DFT results

- Rh$_{5}$PtNi$_{4}$ in P3m1, ε_[0001] = -2.4%, uniaxial: HSE06 hybrid DFT (remark: doubtful: the cells may be in different spin or electronic states, so their differences needn't come from the stated change) density of states within about 0.2 eV of the Fermi level 0.479 states/eV per atom, spin polarisation near the Fermi level 7.03 %, largest spin moment on one atom 1.248 μB, energy relative to the unstrained cell 4.951 meV/atom